{"formula": "Cu3Co", "sg": "Pm-3m", "case": "(1 1 1) facet, 8.2 Å thick", "xc": "DFT-PBEsol", "surface formation energy [J/m2]": 1.82}
{"formula": "ordered Sn0.5Ge0.5O2", "sg": "Cmmm", "case": "(0 1 0) facet, 13.1 Å thick", "xc": "LAK", "remark": "doubtful: it includes the strain energy of another functional's geometry", "surface formation energy [J/m2]": 1.33}
{"formula": "NiCoGeSi", "sg": "Pmn21", "case": "(0 1 0) facet, 5.3 Å thick", "xc": "DFT-PBEsol", "surface formation energy [J/m2]": 2.33}
{"formula": "bcc Fe", "sg": "Im-3m", "case": "(1 1 0) facet, 9.8 Å thick", "measured": "Fe (Im-3m): mean surface energy 1.95 J/m²", "xc": "SevenNet-l3i5 (machine-learned potential)", "surface formation energy [J/m2]": 1.52}
{"formula": "monoclinic HfO2", "sg": "P21/c", "case": "(010) surface, 5.2 Å film", "xc": "PW91", "remark": "doubtful: it includes the strain energy of another functional's geometry", "surface formation energy [J/m2]": 2.40}
{"formula": "zinc-blende TaC", "case": "(1 1 0) facet, 10.2 Å thick", "measured": "TaC (phase not stated): mean surface energy 1.29 J/m² (1373 K)", "xc": "DFT-PBEsol", "surface formation energy [J/m2]": 2.48}
{"formula": "Hf4N3", "sg": "I4/mmm", "case": "(1 0 0) facet, 11.2 Å thick", "xc": "DFT (r2SCAN)", "surface formation energy [J/m2]": 1.69}
{"formula": "NiCo2Si6", "sg": "P-3m1", "case": "(11-20) facet, 3.8 Å thick", "xc": "DFT (LDA)", "remark": "doubtful: it includes the strain energy of another functional's geometry", "surface formation energy [J/m2]": 2.01}